Computed values

1. FePt2Ni (space group P4/mmm): LDA (VWN) total magnetic moment per atom 1.15 μB/atom